compound & case & method & remark & result \\
\hline
amorphous gallium zinc oxide with an atomic Ga:Zn ratio of 1:5 & Zn atom (with a share of the trapped electrons; neighbours O at 1.99, 2.00 and 2.17 Å; nearest metal Ga at 2.44 Å; 1.78 Å from the defect) at an O vacancy holding one H (charge -1; as H on metal; the missing O was bonded to 1 Ga and 3 Zn; nearest metals Ga at 1.6 Å, Zn at 1.8 Å, Zn at 2.1 Å, Zn at 2.7 Å and Ga at 3.2 Å) & LAK ΔSCF on r2SCAN geometries & not checked against measurements; a learned potential made the glass; metals trap two of the electrons, and in HSE06 such forms are almost never as stable as charge +1; without the cell's charged background, about 0.2 eV higher per unit of positive charge & Zn 2p chemical shift in binding energy, referenced to the average of all Zn sites in the defect-free film -0.01 eV \\
amorphous indium zinc oxide with an atomic In:Zn ratio of 5:1 & nearest metal to an H on metal at interstitial H (charge -1) & r2SCAN ΔSCF & not checked against measurements; a learned potential made the glass; without the cell's charged background, about 0.2 eV higher per unit of positive charge; some sites include a lasting rearrangement of the glass; most sites probably have a lower form & Zn 2p binding energy minus its mean value in the defect-free film (averaged over 5 Zn sites) -0.07 eV; Zn 2p BE shift vs. the defect-free film's Zn mean (lowest of 5 Zn sites) -0.25 eV; Zn 2p core-level shift (CLS) from the mean Zn 2p BE of the defect-free film, maximum across the 5 sites that are Zn 0.12 eV \\
amorphous indium zinc oxide with an atomic In:Zn ratio of 1:3 & Zn atom (with a share of the trapped electrons; neighbours O at 1.97, 2.09 and 2.12 Å; nearest metal In at 2.55 Å; 4.7 Å from the defect) at interstitial H (charge -1; as a hydroxyl; nearest metals In at 2.6 Å, Zn at 2.7 Å, In at 2.7 Å, Zn at 2.9 Å and Zn at 2.9 Å) & LAK ΔSCF on r2SCAN geometries & not checked against measurements; a learned potential made the glass; it may ionize in a larger cell; metals trap two of the electrons, and in HSE06 such forms are almost never as stable as charge +1; includes a lasting rearrangement of the glass; without the cell's charged background, about 0.2 eV higher per unit of positive charge & Zn 2p chemical shift in binding energy, referenced to the average of all Zn sites in the defect-free film 0.27 eV \\
amorphous Ga-Zn oxide (Ga:Zn = 2:1) & Zn atom (neighbours O at 1.89, 1.91 and 1.92 Å; nearest metal Zn at 3.05 Å; 2.2 Å from the defect) at an O vacancy (charge +2; the missing O was bonded to 2 Ga and 1 Zn; nearest metals Zn at 2.2 Å, Ga at 2.7 Å, Ga at 3.3 Å, Ga at 3.5 Å and Zn at 3.5 Å) & LAK ΔSCF on r2SCAN geometries & not checked against measurements; a learned potential made the glass; without the cell's charged background, about 0.2 eV higher per unit of positive charge & Zn 2p chemical shift in binding energy, referenced to the average of all Zn sites in the defect-free film 0.22 eV \\